Computed values

hybrid DFT (HSE06) run on alpha-Al2O3 (R-3c, No. 167), pair made of Cl on the O site and an Al vacancy, charge +1, spin 1/2, about C1 symmetry, nucleus: Cl with 1 O at 1.67 Å and 2 Al at 2.55 to 2.57 Å, part of the defect, 2.26 Å from the atom with the most spin (remark: the ground state is unsure; the isotropic part lacks core polarization; in a test radical the isotropic part was over 25% off the all-electron value) finished: ³⁵Cl isotropic hyperfine coupling constant = 88.3 MHz, anisotropic HFCC b for ³⁵Cl (A∥ = a_iso + 2b) = 38.9 MHz
hybrid DFT (HSE06) run on 4H-SiC, pair made of Cl on the C site and interstitial H, 4H polytype, charge -1, spin 1/2, on the hexagonal site of C, about C1 symmetry, nucleus: Cl with 3 Si at 2.15 to 2.47 Å, part of the defect, 2.47 Å from the atom with the most spin (remark: the isotropic part lacks core polarization; in a test radical the isotropic part was over 25% off the all-electron value) finished: ³⁵Cl isotropic hyperfine coupling constant = 19.3 MHz, anisotropic HFCC b for ³⁵Cl (A∥ = a_iso + 2b) = 2.75 MHz